DFT results

LiCrNbO4 (P4322) was studied in optB88-vdW, where its magnetic moment equals 0.52 μB/atom.